DFT results

crystal	symmetry	system	functional	remark	result
Nb2CuCS2	P3m1, no. 156	-1.5% biaxial strain parallel to (11-20), zero out-of-plane strain	rev-vdW-DF2	-	mean density of states in a window of roughly ±0.2 eV centred on EF 0.269 states/eV per atom
rock salt TiN	-	under biaxial strain of +1% in the (111) plane	DFT-PBEsol	-	minimum optical phonon frequency ω_min at the Γ point (imaginary modes negative) 517.9 cm-1
RuIr3	Cmmm, no. 65	-	r2SCAN+SOC	-	formation energy -0.03 eV per atom
MgZn2Se3	Cm, no. 8	-	DFT-PBEsol	-	mh* (harmonic average over directions) 0.313 mₑ; isotropic shear modulus μ (Hill approximation) 21.84 GPa; E_Hill 58.22 GPa; highest Gamma-point phonon wavenumber of the calculated cell 306.1 cm-1; E_mix (ref. MgSe and ZnSe, both R3m) 14.25 meV per atom; polycrystalline Poisson's ratio ν (Hill average) 0.333
LuScSi2O7	C2	-	DFT-HSE06	-	calculated bandgap 6.69 eV
NaLiCoSnO4	P2/m, no. 10	-	DFT-HSE06	-	magnetization M 0.38 Bohr magnetons per atom
Cs3Rb3H3Br2Cl	Cm	-	DD-PBE0+SOC	-	calculated bandgap 5.88 eV
LuZn2In	Fm-3m, no. 225	-	DFT (LDA)	-	formation energy -0.26 eV per atom
FePd2Rh	I-4m2, no. 119	at a pressure of 4 GPa	DFT-r2SCAN	-	mean density of states in a window of roughly ±0.2 eV centred on EF 0.905 states/eV per atom; mean Fermi speed 2.968 10⁵ m/s; spin polarization ratio near the Fermi energy -38.07 %; highest spin magnetic moment among all atomic sites 3.420 Bohr magnetons
InAlAsP	P-4m2	-	PET-MAD-S 1.6 (machine-learned potential)	-	volume per atom 24.3 Å³/atom
BSeCl	Amm2	+1% uniaxial strain along [010]	r2SCAN+D3(BJ)	without LO-TO splitting	top zone-centre optical mode 990 cm-1
Ga4PAsSb2	R3m, no. 160	at a pressure of 3 GPa	DFT-PBEsol	-	volume per atom 23.8 Å³/atom